When LaAlTe$_{3}$ (C2/m, no. 12) (at T = 600 K) is calculated with r2SCAN+rVV10, the median mean free path of heat carriers is 13 nm, the median v$_{g}$ (heat carriers) is 1.7 km/s and the median lifetime of the phonons responsible for heat conduction is 6.3 ps.
When RbZrS$_{2}$F (P2$_{1}$/m, no. 11) (at T = 300 K) is calculated with r2SCAN+rVV10, the median mean free path of heat carriers is 7.3 nm, the median v$_{g}$ (heat carriers) is 2.1 km/s and the median lifetime of the phonons responsible for heat conduction is 3.8 ps.